r²SCAN gives Ca2RuO4 (Pbca) an enthalpy of formation of -2.38 eV/atom.

r²SCAN predicts that RbMg₆(BF₄)F₁₂ (#12) has an enthalpy of formation of -3.65 eV/atom.

r2SCAN+rVV10 predicts that KTaW5S12 (Pm) has an enthalpy of formation of -1.03 eV/atom.

r2SCANh predicts that Pb₈Ti₁₅TcO₃₉N (#8) has an enthalpy of formation of -2.68 eV/atom.

r2SCAN+rVV10 gives ordered Mg₀.₅Zn₀.₅As (#14) an enthalpy of formation of -0.37 eV/atom.

HSEsol predicts that PdAu2O4 (Fddd) has an enthalpy of formation of -0.04 eV/atom.

r²SCAN predicts that K3NaCaCl6 (R-3c) has an enthalpy of formation of -2.35 eV/atom.

HSE06 predicts that calcium ferrite-type CaAl₂O₄ has an enthalpy of formation of -3.12 eV/atom. In experiments on CaAl2O4 (P21/c), the formation enthalpy is -2327 kJ/mol, or -3.445 eV/atom (298 K).

r2SCAN+rVV10 gives RbSrMg₂Sn₂ (#129) an enthalpy of formation of -0.48 eV/atom.

r2SCAN+U predicts that Al₃VO₆ (#148) has an enthalpy of formation of -3.14 eV/atom.

r²SCAN predicts that VGeSi (#153) has an enthalpy of formation of -0.26 eV/atom.

r²SCAN predicts that InHf₂N₃ (#164) has an enthalpy of formation of -1.32 eV/atom.

r2SCAN+rVV10 predicts that wurtzite MgTe has an enthalpy of formation of -1.03 eV/atom. As measured, it has a formation enthalpy of -209.2 kJ/mol (wurtzite, 298 K).

r²SCAN predicts that Hf₃Zr₇TlC₉Sb (#156) has an enthalpy of formation of -0.92 eV/atom.

r²SCAN gives Sr₂₁Ti₉O₄₀ (#1) an enthalpy of formation of -3.22 eV/atom.

r²SCAN predicts that RbAsF₆ (#166) has an enthalpy of formation of -2.64 eV/atom.